Calculated properties

With DFT (LDA), we obtain for MnCoNi6 (No. 123) a net magnetization of 1.08 μB per atom.